Simulation summary

NH2/H-terminated Si(100)-(2×1) (one of each per dimer, all NH2 on the same side of the dimer row), band of the antisymmetric N-H stretch of NH2 bonded to Si (the lower in wavenumber of 2 such; one mode per cell) at the reacting site after the step N-H* + MoO2Cl2 → N-MoO2Cl* + HCl, 1.2 nm² cell by rev-vdW-DF2 (remark: the product may have lower forms) -> harmonic vibrational frequency 3432 cm^-1
a-SiO2 (4.1 OH/nm²), band of the antisymmetric Si-O stretch of O bonded to two Si (the higher in wavenumber of 2 such; one mode per cell) at the reacting site after the step O-H* + O-SiCl3* → (O)2SiCl2* + HCl (earlier: SiCl4 binds at O-H and loses Cl as HCl), 1.5 nm² cell by r2SCAN+rVV10 (remark: such values missed their lab check in r2SCAN+rVV10; one small patch, and a learned potential made the glass; the product may have lower forms) -> harmonic vibrational frequency 1052 cm^-1, ω_harm (D in place of H) 1051 cm^-1